First-principles data

[HSE06 on r2SCAN+rVV10 geometries] Y/P co-doped orthorhombic Pbcn HfO2 with 3.12% Y and 3.12% P on the cation sites, zero external stress, random alloy modelled by one Hf30YPO64 SQS (remark: not checked against measurements): total energy relative to the ferroelectric orthorhombic phase (Pca21) = 7.3 meV per formula unit
[r2SCAN+rVV10] shorted Ga0.67Sc0.33N thin-film capacitor (wurtzite structure, (0001) orientation) with ZrB2(0001) electrodes terminated by zirconium, 8 cation planes thick, ordered alloy with zigzag chains of the rarer cation, AlB2-type ZrB2 strained to fit the film, single domain, planes counted from the interface that the polarization points away from (remark: not checked against measurements; an interface reacted): layer-projected DOS at the Fermi energy, cation layer 7 = 0.071 per eV per cation, layer-projected DOS at the Fermi energy, cation layer 8 = 0.19 per eV per cation
[DD-PBE0 on HSE06 geometries] diamond cubic Si (Fd-3m), In on Si's site next to S on Si's site, charge 0, spin 1/2, about C3v symmetry, nucleus: Si with 4 Si at 2.36 Å, 4.49 Å from the atom with the most spin, mean of 3 alike (remark: probably depends on the cell's size; the isotropic part lacks core polarization): ²⁹Si isotropic hyperfine coupling constant = -8.46 MHz, anisotropic ²⁹Si hyperfine constant b (A∥ = a + 2b) = 0.04 MHz
[RPBE//rev-vdW-DF2] splitting of surface-bound SiBr2Cl into surface-bound SiBrCl and one bromine adatom on the silicon/titanium-terminated (131) face of C54 TiSi2 (a-axis shortest, c-axis longest) (remark: the saddle is mainly another motion than the bond's breaking; further bonds break past the saddle): intrinsic activation energy of the surface step, from the adsorbed reactant = 0.42 eV
[r2SCAN molecular dynamics] bare β-Mo2N(001), recoil ejection of Mo from the surface, one trajectory with 7.835 eV imparted along the outward normal to Mo lying 0.43 Å below the uppermost atom and held to the surface by 2 Mo-N bonds, 1.44 nm² surface cell at 0 K: attractive force drawing Mo back to the surface after 14.6 fs = 2.82 eV/Å, attractive force drawing Mo back to the surface after 27.37 fs = 2.94 eV/Å, attractive force drawing Mo back to the surface after 44.12 fs = 3.16 eV/Å, attractive force drawing Mo back to the surface after 63.76 fs = 2.43 eV/Å, attractive force drawing Mo back to the surface after 89.03 fs = 1.30 eV/Å, attractive force drawing Mo back to the surface after 122.71 fs = 0.81 eV/Å
[r2SCAN+rVV10] anatase-type TiO2 with Ti-site co-doping by 1 Be and 1 W per 16 formula units, most stable configuration found, fully relaxed cell, P1 symmetry (remark: not checked against measurements): smallest of the lattice parameters a, b and c = 3.772 angstrom, second-longest lattice constant = 3.801 angstrom, largest unit cell length = 9.466 angstrom, volume per f.u. = 33.92 Å³, greatest distance of any atom from its ideal site = 0.87 angstrom
[PBEsol on HSE06 geometries] heterostructure of Al2O3 on 4H-SiC with (0001) substrate orientation, interstitial H (charge +1; 1.2 Å into the amorphous Al2O3 from the interface at the Si face (0001) of 4H-SiC; nearest its centre are H at 0.0 Å, O at 1.0 Å and Si at 2.3 Å) in a stack (remark: atoms' shifts narrowly missed their lab check; one small model of the interface): defect-induced O 1s core-level binding-energy shift without final-state effects, for an individual atom 2.9 Å from the defect centre = 0.13 eV, defect-induced C 1s core-level binding-energy shift without final-state effects, for an individual atom 2.9 Å from the defect centre = 0.42 eV, defect-induced Si 2p core-level binding-energy shift without final-state effects, for an individual atom 3.0 Å from the defect centre = 0.33 eV, defect-induced Al 2p core-level binding-energy shift without final-state effects, for an individual atom 3.0 Å from the defect centre = 0.19 eV, defect-induced O 1s core-level binding-energy shift without final-state effects, for an individual atom 3.1 Å from the defect centre = 0.26 eV, defect-induced C 1s core-level binding-energy shift without final-state effects, for an individual atom 3.2 Å from the defect centre = 0.51 eV
[PBEsol on HSE06 geometries] cubic GaP, complex formed by Mg on the Ga site and O on the P site (Mg_Ga–O_P), charge -1, spin 1/2, about Cs symmetry, nucleus: Mg with 1 O at 2.00 Å and 3 P at 2.53 to 2.54 Å, part of the defect, 3.41 Å from the atom with the most spin (remark: the isotropic part lacks core polarization): A_iso(²⁵Mg) = -2.92 MHz, ²⁵Mg axial hyperfine parameter b (A∥ = a + 2b) = -0.42 MHz
[HSE06 on r2SCAN geometries] In-Ga-Zn oxide (amorphous, 5:1:6 metal atomic ratio), O atom (bonded to 2 In and 2 Zn; 3.46 Å from the defect) at an O vacancy (charge +2; the missing O was bonded to 4 Zn; nearest metals Zn at 2.5 Å, Zn at 2.6 Å, Zn at 2.6 Å, Zn at 2.9 Å and Zn at 3.0 Å) (remark: such values missed their lab check; a learned potential made the glass): ¹⁷O quadrupolar coupling constant C_Q = 4.16 MHz
[r2SCAN + T-matrix and Boltzmann transport] zinc-blende InP, Sr on the In site (Sr_In), charge state -1, free-carrier scattering neglected, defect concentration 1 × 10²⁰ cm⁻³, T = 300 K, RTA (remark: this method missed its lab check on dopants that give free carriers; the defect's scattering is probably a little low): frequency below which phonons contribute 50% of κ_L = 1.7 THz, phonon mean free path ℓ at which the normalised accumulated κ is 50% = 180 nm
[optB88-vdW//rev-vdW-DF2] reaction Ni(CH2CHCH2)Cp(g) + 2 SiH3Cl(g) → NiSi(s) + CpH(g) + CH3CHCH2(g) + SiCl2(g) + 2 H2(g) (remark: this method missed its lab check, putting depositions too far uphill): electronic energy change of the reaction, ΔE = -0.74 eV, reaction free energy ΔG(T = 200 °C, p_i = 1 bar for each gas) = -1.99 eV, reaction free energy ΔG(T = 300 °C, p_i = 1 bar for each gas) = -2.25 eV, reaction free energy ΔG(T = 400 °C, p_i = 1 bar for each gas) = -2.52 eV
[r2SCAN] one Rb interstitial in porous carbon-doped oxide (SiCOH) with a methyl-to-Si ratio of 2/3, q = 0, ensemble mean over amorphous models, lowest-energy site in each (remark: this method missed its lab check; the glass is a bond-switching model; charge or spin leaves the guest in some cells): distance between Rb and the closest atom = 2.98 angstrom